DFT results

At the r2SCAN meta-GGA level, cubic Ni5S8 (space group F-43m) shows an unscreened Drude plasma frequency ħω_p of 2.16 eV, an energy of the lowest plasmon mode of 22.02 eV, a plasmonic figure of merit −ε′/ε″ at 633 nm of 0.17, a solar absorptivity of the opaque material of 46 %, a daylight transmittance of a 10 nm film of 33 % and an avg. Im ε_inter for λ from 800 to 2500 nm of 32.

At the r2SCAN meta-GGA level, Mg8Pd (space group I4/mmm) shows an unscreened Drude plasma frequency ħω_p of 5.95 eV, a minimum unscreened plasma energy over polarizations of 5.78 eV, an energy of the lowest plasmon mode of 10.91 eV, a plasmonic figure of merit −ε′/ε″ at 633 nm of 1.6, a solar absorptivity of the opaque material of 19 % and a daylight transmittance of a 10 nm film of 20 %.

According to r2SCAN meta-GGA, Li5Hg4Pb (space group P4/mmm) has an unscreened Drude plasma frequency ħω_p of 7.31 eV, a minimum unscreened plasma energy over polarizations of 5.30 eV, an energy of the lowest plasmon mode of 9.85 eV, a plasmonic figure of merit −ε′/ε″ at 633 nm of 1.5, a solar absorptivity of the opaque material of 16 % and a daylight transmittance of a 10 nm film of 27 %.

At the r2SCAN meta-GGA level, orthorhombic Pd2HfGe (space group Cmcm) shows an unscreened Drude plasma frequency ħω_p of 4.18 eV, a minimum unscreened plasma energy over polarizations of 3.18 eV, an energy of the lowest plasmon mode of 16.18 eV, a solar absorptivity of the opaque material of 48 %, a daylight transmittance of a 10 nm film of 23 % and a width of the hyperbolic frequency range of 0.00 eV.

At the r2SCAN meta-GGA level, tetragonal ordered LaIn0.75Ga0.25 (space group P4/mmm) shows an unscreened Drude plasma frequency ħω_p of 3.07 eV, a minimum unscreened plasma energy over polarizations of 2.74 eV, an energy of the lowest plasmon mode of 11.75 eV, a plasmonic figure of merit −ε′/ε″ at 633 nm of 0.12, a solar absorptivity of the opaque material of 38 % and a daylight transmittance of a 10 nm film of 20 %.

At the r2SCAN+rVV10 level, tetragonal ZrSnBi (space group P4/nmm) shows an unscreened Drude plasma frequency ħω_p of 4.30 eV, a minimum unscreened plasma energy over polarizations of 2.42 eV, an energy of the lowest plasmon mode of 15.95 eV, a solar absorptivity of the opaque material of 48 %, a daylight transmittance of a 10 nm film of 19 % and a width of the hyperbolic frequency range of 0.00 eV.

According to r2SCAN meta-GGA, tetragonal MnRuSi2 (space group P4/mmm) has an unscreened Drude plasma frequency ħω_p of 6.13 eV, a minimum unscreened plasma energy over polarizations of 5.61 eV, an energy of the lowest plasmon mode of 1.61 eV, a transparency window width above the plasmon energy of 0.00 eV, a solar absorptivity of the opaque material of 45 % and a daylight transmittance of a 10 nm film of 33 %.

According to r2SCAN meta-GGA, hexagonal TlMo3Se3 (space group P6_3/m) has an unscreened Drude plasma frequency ħω_p of 1.71 eV, a minimum unscreened plasma energy over polarizations of 0.14 eV, an energy of the lowest plasmon mode of 0.72 eV, an interband absorption edge of 1.86 eV, a transparency window width above the plasmon energy of 1.13 eV and a solar absorptivity of the opaque material of 61 %.

According to r2SCAN meta-GGA, monoclinic ScPd2Au8 (space group C2/m) has an unscreened Drude plasma frequency ħω_p of 4.50 eV, a minimum unscreened plasma energy over polarizations of 4.16 eV, a plasmonic figure of merit −ε′/ε″ at 633 nm of 0.26, a solar absorptivity of the opaque material of 37 %, a daylight transmittance of a 10 nm film of 23 % and a width of the hyperbolic frequency range of 0.00 eV.

At the r2SCAN meta-GGA level, rhombohedral Li2PtGa2 (space group R-3m) shows an unscreened Drude plasma frequency ħω_p of 7.10 eV, a minimum unscreened plasma energy over polarizations of 5.61 eV, an energy of the lowest plasmon mode of 14.77 eV, a plasmonic figure of merit −ε′/ε″ at 633 nm of 0.57, a solar absorptivity of the opaque material of 33 % and a daylight transmittance of a 10 nm film of 36 %.

At the r2SCAN meta-GGA level, orthorhombic VMo (space group Cmmm) shows an unscreened Drude plasma frequency ħω_p of 7.37 eV, a minimum unscreened plasma energy over polarizations of 6.93 eV, an energy of the lowest plasmon mode of 10.93 eV, a plasmonic figure of merit −ε′/ε″ at 633 nm of 0.11, a solar absorptivity of the opaque material of 34 % and a daylight transmittance of a 10 nm film of 15 %.

According to r2SCAN meta-GGA, hexagonal SrNiZn (space group P-6m2) has an unscreened Drude plasma frequency ħω_p of 4.75 eV, a minimum unscreened plasma energy over polarizations of 3.71 eV, an energy of the lowest plasmon mode of 6.15 eV, a plasmonic figure of merit −ε′/ε″ at 633 nm of 0.30, a solar absorptivity of the opaque material of 39 % and a daylight transmittance of a 10 nm film of 31 %.

At the r2SCAN meta-GGA level, Cu7Ge3 (space group C2/m) shows an unscreened Drude plasma frequency ħω_p of 7.12 eV, a minimum unscreened plasma energy over polarizations of 6.61 eV, an energy of the lowest plasmon mode of 17.13 eV, a plasmonic figure of merit −ε′/ε″ at 633 nm of 0.94, a solar absorptivity of the opaque material of 24 % and a daylight transmittance of a 10 nm film of 26 %.

According to r2SCAN meta-GGA, tetragonal SrIrPdSi2 (space group I-4m2) has an unscreened Drude plasma frequency ħω_p of 4.53 eV, a minimum unscreened plasma energy over polarizations of 4.11 eV, an energy of the lowest plasmon mode of 16.17 eV, a plasmonic figure of merit −ε′/ε″ at 633 nm of 0.44, a solar absorptivity of the opaque material of 42 % and a daylight transmittance of a 10 nm film of 41 %.

At the r2SCAN meta-GGA level, cubic HfCrZn4 (space group F-43m) shows an unscreened Drude plasma frequency ħω_p of 2.73 eV, an energy of the lowest plasmon mode of 13.05 eV, a solar absorptivity of the opaque material of 46 %, a daylight transmittance of a 10 nm film of 18 % and an avg. Im ε_inter for λ from 800 to 2500 nm of 24.

According to r2SCAN meta-GGA, tetragonal SrPd2PtAs (space group P4/nmm) has an unscreened Drude plasma frequency ħω_p of 3.49 eV, a minimum unscreened plasma energy over polarizations of 3.06 eV, an energy of the lowest plasmon mode of 12.22 eV, a plasmonic figure of merit −ε′/ε″ at 633 nm of 0.06, a solar absorptivity of the opaque material of 47 % and a daylight transmittance of a 10 nm film of 32 %.

At the r2SCAN meta-GGA level, orthorhombic Ba2Sr3Zn2 (space group Cmmm) shows an unscreened Drude plasma frequency ħω_p of 2.90 eV, a minimum unscreened plasma energy over polarizations of 2.15 eV, an energy of the lowest plasmon mode of 8.17 eV, a plasmonic figure of merit −ε′/ε″ at 633 nm of 0.87, a solar absorptivity of the opaque material of 39 % and a daylight transmittance of a 10 nm film of 51 %.

At the r2SCAN meta-GGA level, BaInGa2 (space group Pnma) shows an unscreened Drude plasma frequency ħω_p of 3.03 eV, a minimum unscreened plasma energy over polarizations of 2.32 eV, an energy of the lowest plasmon mode of 10.97 eV, a solar absorptivity of the opaque material of 44 %, a daylight transmittance of a 10 nm film of 20 % and a width of the hyperbolic frequency range of 0.00 eV.

At the r2SCAN meta-GGA level, ZrNb5 (space group Cmmm) shows an unscreened Drude plasma frequency ħω_p of 6.60 eV, a minimum unscreened plasma energy over polarizations of 6.20 eV, an energy of the lowest plasmon mode of 10.30 eV, a plasmonic figure of merit −ε′/ε″ at 633 nm of 0.41, a solar absorptivity of the opaque material of 30 % and a daylight transmittance of a 10 nm film of 26 %.

At the r2SCAN meta-GGA level, tetragonal LaRu2GeAs (space group I4mm) shows an unscreened Drude plasma frequency ħω_p of 3.91 eV, a minimum unscreened plasma energy over polarizations of 3.07 eV, an energy of the lowest plasmon mode of 15.55 eV, a solar absorptivity of the opaque material of 52 %, a daylight transmittance of a 10 nm film of 27 % and a width of the hyperbolic frequency range of 0.00 eV.

At the r2SCAN meta-GGA level, tetragonal MgCrAu6 (space group P4/mmm) shows an unscreened Drude plasma frequency ħω_p of 6.52 eV, a minimum unscreened plasma energy over polarizations of 6.39 eV, a plasmonic figure of merit −ε′/ε″ at 633 nm of 1.2, a solar absorptivity of the opaque material of 26 %, a daylight transmittance of a 10 nm film of 37 % and a width of the hyperbolic frequency range of 0.00 eV.

At the r2SCAN meta-GGA level, orthorhombic ordered ScGa0.5Al1.5 (space group Fmmm) shows an unscreened Drude plasma frequency ħω_p of 4.33 eV, a minimum unscreened plasma energy over polarizations of 3.69 eV, an energy of the lowest plasmon mode of 15.04 eV, a plasmonic figure of merit −ε′/ε″ at 633 nm of 0.01, a solar absorptivity of the opaque material of 43 % and a daylight transmittance of a 10 nm film of 24 %.

At the r2SCAN meta-GGA level, tetragonal Ta2Pt9Zn (space group P4/mmm) shows an unscreened Drude plasma frequency ħω_p of 2.02 eV, a solar absorptivity of the opaque material of 41 %, a daylight transmittance of a 10 nm film of 12 %, a width of the hyperbolic frequency range of 0.00 eV and an avg. Im ε_inter for λ from 800 to 2500 nm of 30.

At the r2SCAN meta-GGA level, cubic LaY3Co (space group Pm-3m) shows an unscreened Drude plasma frequency ħω_p of 2.52 eV, an energy of the lowest plasmon mode of 11.36 eV, a plasmonic figure of merit −ε′/ε″ at 633 nm of 0.03, a solar absorptivity of the opaque material of 43 %, a daylight transmittance of a 10 nm film of 26 % and an avg. Im ε_inter for λ from 800 to 2500 nm of 31.